DFT results

When elemental iron [Im-3m, #229] (sheared along [-1-11] on (112), cell otherwise free to relax) is calculated with PBEsol, the E_strain at shear strain γ = 1.4% is 0.6 meV per atom, the E_strain at shear strain γ = 3.5% is 3.6 meV per atom, the E_strain at shear strain γ = 7% is 13.5 meV per atom, the E_strain at shear strain γ = 10.5% is 28.6 meV per atom, the E_strain at shear strain γ = 14% is 46.9 meV per atom and the E_strain at shear strain γ = 17.5% is 66.8 meV per atom.
When iridium [Fm-3m, #225] (stretched equally in all directions within (111), thickness unconstrained) is calculated with r2SCAN (remark: past the first instability in r2SCAN), the stored elastic energy when biaxially strained by 8% is 349.0 meV per atom, the stored elastic energy when biaxially strained by 10% is 503.1 meV per atom, the stored elastic energy when biaxially strained by 12% is 667.4 meV per atom, the stored elastic energy when biaxially strained by 13% is 754.8 meV per atom, the stored elastic energy when biaxially strained by 14% is 835.6 meV per atom and the stored elastic energy when biaxially strained by 16% is 1001.1 meV per atom.
We ran r2SCAN on SiO2 [P3121] (α-quartz structure, in shear on (01-11) along [2-1-10], other stresses relaxed) (remark: the indices depend on the axes' setting, which may be turned 180° about c from the usual one) and found that its E_strain at shear strain γ = 21% is 68.3 meV per atom, its E_strain at shear strain γ = 24.5% is 99.4 meV per atom, its E_strain at shear strain γ = 28% is 136.3 meV per atom, its E_strain at shear strain γ = 29.8% is 156.0 meV per atom, its E_strain at shear strain γ = 31.5% is 175.8 meV per atom and its E_strain at shear strain γ = 35% is 212.3 meV per atom.
When gallia [C2/m, #12] (β-gallia structure, lattice parameters b < c < a, monoclinic angle 104°, uniaxially strained normal to the (001) plane, laterally clamped) is calculated with r2SCAN, the stored elastic energy at 1.2% elongation is 1.6 meV per atom, the stored elastic energy at 3% elongation is 9.8 meV per atom, the stored elastic energy at 6% elongation is 38.4 meV per atom, the stored elastic energy at 7.5% elongation is 58.9 meV per atom and the stored elastic energy at 9% elongation is 83.1 meV per atom.
When zirconium boride [P6/mmm, #191] (AlB2 structure, sheared on the (11-20) plane in the [0001] direction, all other stresses zero) is calculated with r2SCAN, the E_strain at shear strain γ = 1.4% is 1.6 meV per atom, the E_strain at shear strain γ = 3.5% is 10.1 meV per atom, the E_strain at shear strain γ = 7% is 39.9 meV per atom, the E_strain at shear strain γ = 10.5% is 88.5 meV per atom, the E_strain at shear strain γ = 14% is 154.3 meV per atom and the E_strain at shear strain γ = 17.5% is 235.3 meV per atom.
We ran r2SCAN on an ordered alloy with In on 1 of 16 Si sites in Si [Fd-3m] (neutral Si15In cell of symmetry F-43m, in tension along [111], other stresses relaxed) and found that its stored elastic energy at 1% elongation is 0.8 meV per atom, its stored elastic energy at 2.5% elongation is 5.0 meV per atom, its stored elastic energy at 5% elongation is 20.6 meV per atom, its stored elastic energy at 7.5% elongation is 47.5 meV per atom, its stored elastic energy at 10% elongation is 84.9 meV per atom and its stored elastic energy at 12.5% elongation is 131.2 meV per atom.
When HfO2 [P21/c] (baddeleyite structure, axes a < b < c, β = 100°, in biaxial tension in (001), equal strains in the plane, free along its normal) is calculated with r2SCAN, the stored elastic energy when biaxially strained by 0.8% is 2.0 meV per atom, the stored elastic energy when biaxially strained by 2% is 12.4 meV per atom, the stored elastic energy when biaxially strained by 4% is 47.8 meV per atom, the stored elastic energy when biaxially strained by 5% is 72.9 meV per atom, the stored elastic energy when biaxially strained by 5.5% is 86.9 meV per atom and the stored elastic energy when biaxially strained by 5.7% is 93.0 meV per atom.
When SiC [F-43m] (in shear on (111) along [11-2], other stresses relaxed) is calculated with r2SCAN, the E_strain at shear strain γ = 1.4% is 1.0 meV per atom, the E_strain at shear strain γ = 3.5% is 6.3 meV per atom, the E_strain at shear strain γ = 7% is 24.4 meV per atom, the E_strain at shear strain γ = 10.5% is 52.9 meV per atom, the E_strain at shear strain γ = 14% is 90.6 meV per atom and the E_strain at shear strain γ = 17.5% is 136.2 meV per atom.